Simulation summary

Ag2In2STeSe2 (space group C2, monoclinic) | PET-OMat-S (machine-learned potential) | volume 29.4 Å³/atom